Computed values

LuHf2Pt3Sn2Bi (P-4m2); r2SCAN; net magnetization 0.00 Bohr magnetons per atom
NiThN2 (P4/mmm); r2SCAN; net magnetization 0.00 Bohr magnetons per atom
Sc2Mg3Pb3 (P63/mcm); r2SCAN; net magnetization 0.00 Bohr magnetons per atom
LiY2CuSe4 (R3m); r2SCAN; net magnetization 0.00 Bohr magnetons per atom
MgVO3 (P-1); r2SCAN; net magnetization 0.00 Bohr magnetons per atom
Sr3Ga2V3O12 (Ia-3d); r2SCAN; net magnetization 0.15 Bohr magnetons per atom
La2Ir2O7 (Cmc21); r2SCAN (remark: the magnetic order is undecided); net magnetization 0.14 Bohr magnetons per atom
CaZn2Sc11S10 (P4/nmm); r2SCAN; net magnetization 0.00 Bohr magnetons per atom
Pd3Au2Hg2Cd4 (Cmmm); r2SCAN; net magnetization 0.00 Bohr magnetons per atom
K4MgAu7 (P-3m1); r2SCAN; net magnetization 0.00 Bohr magnetons per atom
CaPd4Al (P6/mmm); r2SCAN; net magnetization 0.00 Bohr magnetons per atom
KV2Mo2O8(AsO4) (P1); r2SCAN+rVV10; net magnetization 0.00 Bohr magnetons per atom
Mg3Cd5O8 (R-3m); r2SCAN; net magnetization 0.00 Bohr magnetons per atom
LaLuVO5 (Pnma); HSE06; net magnetization 0.00 Bohr magnetons per atom
Ru2NbO6 (Cmmm); r2SCAN (remark: the magnetic order is undecided); net magnetization 0.00 Bohr magnetons per atom
BeHfN2 (P3m1); PBEsol; net magnetization 0.00 Bohr magnetons per atom
LiCa7Mg16F48 (C2); r2SCAN (remark: the magnetic order is undecided); net magnetization 0.01 Bohr magnetons per atom
AlTiN2 (P4/mmm); r2SCAN; net magnetization 0.00 Bohr magnetons per atom
antimony telluride (Pmma); r2SCAN+rVV10; net magnetization 0.00 Bohr magnetons per atom
strontium metatantalate (P-31m); r2SCAN; net magnetization 0.00 Bohr magnetons per atom
Pb3SiO5 (P21); r2SCAN; net magnetization 0.00 Bohr magnetons per atom
Ni3Ga2Al2 (I4/mmm); r2SCAN; net magnetization 0.00 Bohr magnetons per atom
In8W7Se14S8 (R3); r2SCAN; net magnetization 0.00 Bohr magnetons per atom
HoPdGa2 (Cmcm); r2SCAN (remark: 4f moments left out); net magnetization 0.00 Bohr magnetons per atom
LaPtAs (P63/mmc); r2SCAN; net magnetization 0.00 Bohr magnetons per atom
Ca8PtGe15O40 (P2); r2SCANh; net magnetization 0.00 Bohr magnetons per atom
Tl2Cd27Be6S35 (P1); r2SCANh; net magnetization 0.00 Bohr magnetons per atom
Ni5Pd7 (C2/m); r2SCAN; net magnetization 0.57 Bohr magnetons per atom
K3W2Si2N8 (P-4); r2SCAN (remark: the magnetic order is undecided); net magnetization 0.07 Bohr magnetons per atom
Sc8Zr4Co2Ru3Al (Immm); r2SCAN; net magnetization 0.00 Bohr magnetons per atom
perovskite scandium chromite; r2SCAN; net magnetization 0.00 Bohr magnetons per atom
Gd8Fe7O24 (P-1); r2SCAN; net magnetization 0.77 Bohr magnetons per atom